First-principles data

At the r2SCAN+U+rVV10 level, MnHgI2 (R-3m) shows a magnitude of the I quadrupole coupling constant of 14.4 MHz and an I NQR frequency ν_NQR (highest line) of 4.33 MHz. According to r2SCAN+rVV10, InLi2RbCl6 (R-3) has a magnitude of the Li quadrupole coupling constant of 0.0061 MHz, a Li NQR frequency ν_NQR (highest line) of 0.003 MHz, an indium electric field gradient (V_zz) of 0.94 ×10²¹ V/m², an In-site field-gradient asymmetry parameter of 0.00, a magnitude of the In quadrupole coupling constant of 17.6 MHz and an In NQR frequency ν_NQR (highest line) of 2.93 MHz. According to DFT (r2SCAN), AlSc2B6 (P6/mmm) has a magnitude of the Al quadrupole coupling constant of 3.32 MHz, an Al NQR frequency ν_NQR (highest line) of 0.997 MHz, a boron electric field gradient (V_zz) of 0.87 ×10²¹ V/m², a B-site field-gradient asymmetry parameter of 0.57, a magnitude of the B quadrupole coupling constant of 0.849 MHz and a B NQR frequency ν_NQR (highest line) of 0.447 MHz. According to DFT (r2SCAN), SrCaRh2N2 (P-4m2) has a magnitude of the Ca quadrupole coupling constant of 0.297 MHz, a Ca NQR frequency ν_NQR (highest line) of 0.064 MHz, a rhodium electric field gradient (V_zz) of -13.8 ×10²¹ V/m², a Rh-site field-gradient asymmetry parameter of 0.00, a nitrogen electric field gradient (V_zz) of -4.69 ×10²¹ V/m² and a N-site field-gradient asymmetry parameter of 0.10. According to r2SCAN+rVV10, Tl2GeOS2 (P-1) has a magnitude of the O quadrupole coupling constant of 5.48 MHz and an O NQR frequency ν_NQR (highest line) of 1.46 MHz. According to r2SCAN+rVV10, PdIBr (P21/c) has a magnitude of the Br quadrupole coupling constant of 269 MHz and a Br NQR frequency ν_NQR (highest line) of 136 MHz. At the r2SCAN+rVV10 level, LiAl2(OH)6Cl (P63/mcm) shows a magnitude of the Cl quadrupole coupling constant of 1.20 MHz and a Cl NQR frequency ν_NQR (highest line) of 0.601 MHz. According to DFT (r2SCAN), HfGeAs (P4/nmm) has a magnitude of the Ge quadrupole coupling constant of 71.6 MHz, a Ge NQR frequency ν_NQR (highest line) of 11.9 MHz, an arsenic electric field gradient (V_zz) of 5.24 ×10²¹ V/m², an As-site field-gradient asymmetry parameter of 0.00, a magnitude of the As quadrupole coupling constant of 39.4 MHz and an As NQR frequency ν_NQR (highest line) of 19.7 MHz. At the DFT (r2SCAN) level, Mn3MoN (Pm-3m) shows a magnitude of the Mn quadrupole coupling constant of 25.0 MHz, a Mn NQR frequency ν_NQR (highest line) of 7.50 MHz, a nitrogen electric field gradient (V_zz) of -0.40 ×10²¹ V/m², a N-site field-gradient asymmetry parameter of 0.00, a magnitude of the N quadrupole coupling constant of 0.198 MHz and a N NQR frequency ν_NQR (highest line) of 0.149 MHz. At the DFT (r2SCAN) level, CsBC4N4 (I41/a) shows a magnitude of the N quadrupole coupling constant of 4.34 MHz and a N NQR frequency ν_NQR (highest line) of 3.27 MHz. According to r2SCAN+rVV10, C9H14ClNO6 (C2/c) has a magnitude of the Cl quadrupole coupling constant of 7.33 MHz and a Cl NQR frequency ν_NQR (highest line) of 3.93 MHz. At the DFT (r2SCAN) level, Ir3CoLa2As4 (P-4m2) shows a magnitude of the Co quadrupole coupling constant of 33.9 MHz and a Co NQR frequency ν_NQR (highest line) of 7.27 MHz. At the DFT (r2SCAN) level, MoZrGe (Pnma) shows a magnitude of the Mo quadrupole coupling constant of 3.47 MHz, a Mo NQR frequency ν_NQR (highest line) of 0.966 MHz, a germanium electric field gradient (V_zz) of -3.05 ×10²¹ V/m², a Ge-site field-gradient asymmetry parameter of 0.34, a magnitude of the Ge quadrupole coupling constant of 14.5 MHz and a Ge NQR frequency ν_NQR (highest line) of 2.39 MHz. At the DFT (r2SCAN) level, SnInAg2Sr (Imm2) shows a magnitude of the In quadrupole coupling constant of 70.3 MHz, an In NQR frequency ν_NQR (highest line) of 11.7 MHz, a tin electric field gradient (V_zz) of 5.84 ×10²¹ V/m² and a Sn-site field-gradient asymmetry parameter of 0.20. According to DFT (r2SCAN), Ga3Pd4Sr2Sb (P-4m2) has a magnitude of the Sb quadrupole coupling constant of 199 MHz and a Sb NQR frequency ν_NQR (highest line) of 59.6 MHz. At the DFT (r2SCAN) level, Sr2GaGeN (P21/m) shows a magnitude of the Ge quadrupole coupling constant of 14.5 MHz, a Ge NQR frequency ν_NQR (highest line) of 2.32 MHz, a nitrogen electric field gradient (V_zz) of -2.52 ×10²¹ V/m², a N-site field-gradient asymmetry parameter of 0.66, a magnitude of the N quadrupole coupling constant of 1.24 MHz and a N NQR frequency ν_NQR (highest line) of 1.14 MHz. According to r2SCAN+rVV10, Rb3BAsP (Cc) has a magnitude of the As quadrupole coupling constant of 12.8 MHz, an As NQR frequency ν_NQR (highest line) of 6.77 MHz, a phosphorus electric field gradient (V_zz) of -2.65 ×10²¹ V/m² and a P-site field-gradient asymmetry parameter of 0.13. According to DFT (r2SCAN), MgZr2Ru5B2 (P4/mbm) has a magnitude of the Zr quadrupole coupling constant of 23.8 MHz, a Zr NQR frequency ν_NQR (highest line) of 6.97 MHz, a boron electric field gradient (V_zz) of 0.24 ×10²¹ V/m², a B-site field-gradient asymmetry parameter of 0.40, a magnitude of the B quadrupole coupling constant of 0.234 MHz and a B NQR frequency ν_NQR (highest line) of 0.120 MHz. According to DFT (r2SCAN), Pt9La2Sr (R-3m) has a magnitude of the La quadrupole coupling constant of 9.92 MHz and a La NQR frequency ν_NQR (highest line) of 2.13 MHz. According to DFT (r2SCAN), Co2GdSiC (Cmcm) has a magnitude of the Co quadrupole coupling constant of 43.6 MHz, a Co NQR frequency ν_NQR (highest line) of 9.29 MHz, a silicon electric field gradient (V_zz) of 2.25 ×10²¹ V/m², a Si-site field-gradient asymmetry parameter of 0.19, a carbon electric field gradient (V_zz) of -2.90 ×10²¹ V/m² and a C-site field-gradient asymmetry parameter of 0.48. According to DFT (r2SCAN), RuLi6KO6 (R-3m) has a magnitude of the Li quadrupole coupling constant of 0.198 MHz, a Li NQR frequency ν_NQR (highest line) of 0.102 MHz, a ruthenium electric field gradient (V_zz) of 1.53 ×10²¹ V/m², a Ru-site field-gradient asymmetry parameter of 0.00, a magnitude of the Ru quadrupole coupling constant of 17.0 MHz and a Ru NQR frequency ν_NQR (highest line) of 5.10 MHz. At the r2SCAN+rVV10 level, Bi2GaLa7N2 (I4/mmm) shows a magnitude of the Bi quadrupole coupling constant of 133 MHz, a Bi NQR frequency ν_NQR (highest line) of 22.2 MHz, a nitrogen electric field gradient (V_zz) of 0.43 ×10²¹ V/m², a N-site field-gradient asymmetry parameter of 0.00, a magnitude of the N quadrupole coupling constant of 0.211 MHz and a N NQR frequency ν_NQR (highest line) of 0.158 MHz. At the DFT (r2SCAN) level, AlRuHf (P-62m) shows a magnitude of the Al quadrupole coupling constant of 4.81 MHz and an Al NQR frequency ν_NQR (highest line) of 1.31 MHz. At the DFT (r2SCAN) level, KH4F5 (I41/a) shows a magnitude of the H quadrupole coupling constant of 0.198 MHz and a H NQR frequency ν_NQR (highest line) of 0.149 MHz.